[DFT (r2SCAN)] HfIrGa5 (space group P4/mmm, #123), Ge_{Ga} (12-fold site), Ge doping level: 20%: lattice parameter a = 4.275 angstrom, lattice parameter c = 6.536 angstrom, avg. dopant–NN distance (12 neighbors) = 2.922 angstrom, ΔV/V (per-atom volumes) = 1.283 %
[hybrid DFT (HSE06)] Na2LiCoH6(110) (space group Fm-3m, #225), 7.4 Å slab: calculated direct gap Eg,dir = 4.085 eV
[rev-vdW-DF2] AlB2-type YB2 (space group P6/mmm), Bi substituting for Y, 1 in 8 (remark: doubtful: it includes the strain energy of another functional's geometry): substitutional energy = 3.81 eV
[DFT-PBEsol] Cu8Al3(100) (space group C2/m, #12), 4.0 Å slab (remark: doubtful): average DOS within approximately ±0.2 eV of the Fermi level = 0.425 states/eV per atom
[PET-OMat-S (machine-learned potential)] LaGaAl3 (space group I4mm, #107), neutral La_{Al} (4-fold site), 45 atoms per supercell, pure elements as reference: ΔEf = 1.71 eV
[r²SCAN+rVV10] Hf3NbC2Si2 (space group P3m1, #156) (remark: doubtful: it includes the strain energy of another functional's geometry): E_f = -0.82 eV atom⁻¹
[DFT (r2SCAN)] RuCoCu2Al6(11-20) (space group P3m1, #156), 6.1 Å slab: work function Φ = 4.68 eV
[DFT (r2SCAN)] TaMnRuGa (space group F-43m), neutral Mn vacancy, 32-atom cell: average DOS within approximately ±0.4 eV of the Fermi level = 0.491 states/eV per atom, degree of spin polarisation around EF = -76.18 %, net μ_spin per cell = 8.69 μ_B, largest local magnetic moment (spin contribution) = 3.457 μ_B
[DFT-PBEsol] Sr5Ga2Sn (space group Fmmm, #69), neutral V_{Sn}, 32 atoms per supercell, pure elements as reference: ΔEf = 2.35 eV
[mBJ] CaBi2SnO6 (space group R3), Ga substituting for Sn, 1 in 4: net μ_spin per cell = 1 μ_B, largest local magnetic moment (spin contribution) = 0.066 μ_B
[DFT-PBEsol] KEuSiS4 (space group P21/m), Ga substituting for Si, 1 in 4 (remark: doubtful): net μ_spin per cell = 26.48 μ_B
[DFT (r2SCAN)] V3Rh2Pt (space group P4/mmm, #123): average DOS within approximately ±0.2 eV of the Fermi level = 0.966 states/eV per atom
[optB88-vdW] ordered AlAs0.5Sb0.5 (space group Pmc2_1, #26): electron effective mass = 0.11 m_0
[DFT (r2SCAN)] L12 TiCo3 (space group Pm-3m), Sc substituting for Ti, 1 in 8 (remark: doubtful): average DOS within approximately ±0.4 eV of the Fermi level = 0.760 states/eV per atom, degree of spin polarisation around EF = -84.89 %, net μ_spin per cell = 23.98 μ_B, largest local magnetic moment (spin contribution) = 1.298 μ_B
[hybrid DFT (HSE06)] TaNb2Mo5 (space group I4/mmm, #139), neutral V_{Mo} (next to 2 Mo, 4 Nb and 2 Ta), supercell size: 32 atoms: average DOS within approximately ±0.4 eV of the Fermi level = 0.567 states/eV per atom
[DFT-PBEsol] Co7Ag (space group P1, #1), Au_{Ag}, substituted fraction x = 1/4: lattice parameter a = 2.531 angstrom, b = 4.362 angstrom, lattice parameter c = 8.514 angstrom, avg. dopant–NN distance (12 neighbors) = 2.562 angstrom, ΔV/V (per-atom volumes) = 0.302 %
[HSE12s] KNaGe2As2, (11-20) film, approximately 8 Å thick, with Li on the outermost Na sites (remark: doubtful: the cells may differ in a second way, such as a distortion that only some of them made, so their differences needn't come from the stated change): E_vac − E_CBM = 2.14 eV
[hybrid DFT (HSE06)] Ru3PtAl4 (space group Pmmm, #47), Cd_{Al} (next to 6 Al and 8 Ru), substituted fraction x = 1/16: average DOS within approximately ±0.4 eV of the Fermi level = 0.319 states/eV per atom
[vdW-DF-cx] BaFe2P2O8 (space group R-3, #148), Sn_{P}, Sn doping level: 25%: calculated energy gap between occupied and unoccupied states = 0.000 eV
[DFT (r2SCAN)] monoclinic Sr2SiO4, Rb_{Sr} (8-fold site), substituted fraction x = 1/8: substitutional energy = 5.56 eV
[PET-MAD-S 1.6 (machine-learned potential)] CaPtAl2(11-20) (space group R3m, #160), 6.5 Å slab: surface energy per unit area = 1.20 J m-2
[hybrid DFT (HSE06)] CsAlH2 (space group Cmcm): calculated width of the largest electronic gap close to EF = 1.456 eV, calculated energy gap between occupied and unoccupied states = 1.456 eV
[DFT (r2SCAN)] Hf3IrAl3Si2 (space group P-62m, #189): atomic volume = 16.4 A^3/atom
[SevenNet-0 (machine-learned potential)] MgSiO3 post-perovskite (space group Cmcm), (110) surface, 10.3 Å film: surface energy per unit area = 1.19 J m-2
[DFT-PBEsol] LaPd2Al3 (space group P6/mmm, #191), neutral Pd_{Al}, supercell size: 36 atoms: average DOS within approximately ±0.4 eV of the Fermi level = 0.523 states/eV per atom
[optB88-vdW] CsAgCl2, (001) film, about 11 Å thick: calculated bandgap energy = 2.79 eV
[DFT (r2SCAN)] Au2CuSn (space group R3m, #160): E_f = 0.00 eV atom⁻¹
[DFT (LDA)] YAl (space group Pm-3m), (110) surface, 5.0 Å film (remark: doubtful: it includes the strain energy of another functional's geometry): surface energy per unit area = 1.29 J m-2
[DFT (r2SCAN)] Zr2TaRh (space group P4/mmm), (110) surface, 9.3 Å film: mean NN distance = 2.780 angstrom, film thickness t from the outermost nuclear positions = 7.120 angstrom, shortest interatomic distance d_min = 2.703 angstrom
[DFT (LDA)] InGa7P2As6 (space group P1, #1), neutral V_{As} (site 1 of 6), 32 atoms per supercell, pure elements as reference (remark: doubtful: it includes the strain energy of another functional's geometry): ΔEf = 2.71 eV
[DFT-PBEsol] InGa6P3As4 (space group R3m, #160), neutral P_{Ga} (site 4 of 6), supercell size: 42 atoms (remark: doubtful: it relaxed to a cell whose proportions differ from the given one's by over 8%): net μ_spin per cell = 0.198 μ_B, largest local magnetic moment (spin contribution) = 0.024 μ_B
[DFT (r2SCAN)] In3S4 (space group I4_1/amd, #141), Cd_{In} (6-fold site), substituted fraction x = 1/12: substitutional energy = -0.76 eV